Ba2NpAmO6 (Fm-3m) by r²SCAN shifted to the HSE06 gap => direct absorption at 589 nm 0.00 per μm, efficiency of an ideal solar cell 0.5 μm thick by direct absorption 12.8 %